{"compound": "rock-salt TiC", "space_group": "Fm-3m", "system": "Ce substituting for Ti, 1 in 16", "method": "DFT-LDA", "N(E) within ~0.4 eV of E_F [states/eV per atom]": 0.214}